{"formula": "post-perovskite MgGeO3 (021)", "sg": "Cmcm, orthorhombic", "case": "terminated by a half-occupied layer of Ge over O", "xc": "r2SCAN", "surface energy [J/m2]": 1.34}
{"formula": "CsHSO4", "sg": "P21/c", "case": "(100) surface, ending in O over O and Cs", "xc": "r2SCAN", "surface energy [J/m2]": 0.19}